With PBEsol, we obtain for the neutral V_O defect (site 1 of 6) in Hf₃ZrO₈ (hafnium zirconium oxide) (space group Amm2, No. 38) (24-atom host supercell, chemical potentials taken from the elemental phases) a formation energy of 6.16 eV.
With HSE06, we obtain for the O_F defect (next to 2 Cd) in Rb₂MgCdF₆ (rubidium magnesium cadmium fluoride) (space group P4/mmm, No. 123) (site fraction 1/18) a calculated widest gap near the Fermi level of 3.236 eV, a calculated gap between filled and empty levels of 3.236 eV, a net spin moment of the cell of 1 μB and a largest spin moment on one atom of 0.890 μB.
Calculations on CoNiCu (space group P4mm) with r²SCAN yield a net magnetic moment of 0.82 μB/atom.
Calculations on the Si_Ga defect in intermetallic Zr₆AuGa (space group Pm-3, No. 200) (site fraction 1/4) with r²SCAN yield a density of states within about 0.4 eV of the Fermi level of 0.846 states/eV per atom.
Calculations on intermetallic RuNi₂Cu₂Al₅(110) surface (space group P4/mmm, No. 123) (4.2-Å-thick slab) with HSE06 yield a density of states within about 0.2 eV of the Fermi level of 0.402 states/eV per atom.
Calculations on the Sc_Ba defect in BaTaSe₃ (barium tantalum selenide) (space group P6₃/mmc, No. 194) (site fraction 1/6) with r²SCAN yield a substitution energy of 1.96 eV.
Calculations on intermetallic SrCa₂Zn₂(100) surface (space group I4/mmm, No. 139) (9.8-Å-thick slab) with HSE06 yield a density of states within about 0.2 eV of the Fermi level of 0.716 states/eV per atom.
With SevenNet-l3i5 (machine-learned potential), we obtain for ZnSeF(100) surface (space group C2, No. 5) (17.0-Å-thick slab) a surface energy of 0.24 J/m2.
With r²SCAN, we obtain for intermetallic Ta₂Fe₇NiRh₂ (space group P2₁, No. 4) (pair in the middle configuration) (remark: doubtful) an interaction energy of the pair (negative for attraction) of -0.017 eV.
Calculations on the As_S defect in K₂CuVS₄ (potassium copper vanadium sulfide) (space group Fddd, No. 70) (site fraction 1/16) with HSE06 yield a lattice constant a of 5.445 Å, a lattice constant b of 13.11 Å, a lattice constant c of 23.05 Å, a mean distance from the doped site to its 2 nearest neighbours of 2.351 Å and a change in volume per atom of 1.115 %.
With mBEEF, we obtain for Ga substituting for Al in B2 PdAl (space group Pm-3m) (1 in 16) a density of states within about 0.4 eV of the Fermi level of 0.321 states/eV per atom.
Calculations on the neutral V_Zr defect in Hf₃Zr₃CoSb₂ (hafnium zirconium cobalt antimonide) (space group P-62m, No. 189) (simulation box of 27 atoms) with OFR2 yield a density of states within about 0.4 eV of the Fermi level of 0.919 states/eV per atom.
Calculations on the As_Se defect (next to 3 Bi) in Ba₂Bi₂Se₅ (barium bismuth selenide) (space group P-3m1, No. 164) (site fraction 1/20) with HSE06+D3(BJ) yield a substitution energy of 1.78 eV.
With r2SCAN+D3(BJ)+SOC, we obtain for the Ag_Pt defect in filled skutterudite BaPt₄Ge₁₂ (site fraction 1/8) a substitution energy of 1.88 eV.
With r2SCAN+rVV10, we obtain for a neutral H interstitial in RhCo2Pt (space group P4/mmm) (32-atom cell, from the pure elements) (remark: doubtful: it includes the strain energy of another functional's geometry) a formation energy of 0.33 eV.
Calculations on Cu₂AlGaBr₈ (copper aluminum gallium bromide) (space group C2, No. 5) with GW (G0W0 from HSE06) yield a median energy of the optical transitions of 10.16 eV.
Calculations on a neutral Sc-on-Ga antisite in Sc4AgZnGa2 (space group R-3m) (32-atom cell, from the pure elements) with PBEsol yield a formation energy of 2.50 eV.
Calculations on the neutral V_La defect in La₂Rh₄AgSb₃ (lanthanum rhodium silver antimonide) (space group P-4m2, No. 115) (30-atom host supercell, chemical potentials taken from the elemental phases) with r2SCAN+SOC (remark: doubtful: it includes the strain energy of another functional's geometry) yield a formation energy of 4.53 eV.
With optB88-vdW, we obtain for the neutral V_Zr defect in Hf₂Zr₂TaS₁₀ (hafnium zirconium tantalum sulfide) (space group P-3m1, No. 164) (45-atom host supercell, chemical potentials taken from the elemental phases) (remark: doubtful: it includes the strain energy of another functional's geometry) a formation energy of 9.17 eV.
With PBEsol, we obtain for Ti substituting for Hf in cubic Hf3N4 (space group I-43d) (1 in 12) a calculated widest gap near the Fermi level of 0.806 eV and a calculated gap between filled and empty levels of 0.806 eV. In the lab, undoped Hf3N4 (cubic (c-Hf3N4), I-43d) shows a band gap of 1.8 eV.
With r²SCAN, we obtain for La₆IrP₂Se₃ (space group P-1, No. 2) a density of states within about 0.4 eV of the Fermi level of 0.536 states/eV per atom.
Calculations on a neutral Nb-on-In antisite in Nb2Ru3In (space group P4/mmm) (24-atom cell) with BEEF-vdW yield a density of states within about 0.4 eV of the Fermi level of 1.066 states/eV per atom.
Calculations on LiCdI₃ (lithium cadmium iodide) (space group C2/m, No. 12) with rev-vdW-DF2 yield a formation energy of -1.08 eV/atom.
Calculations on Mg substituting for Ga (next to 1 In and 3 Se) in InGaSe2 (space group P-6m2) (1 in 12) with r2SCAN+D3(BJ) (remark: doubtful: the moment doesn't fit the electron count, so bands are partly filled on this k-mesh) yield a calculated widest gap near the Fermi level of 0.532 eV and a calculated gap between filled and empty levels of 0.000 eV.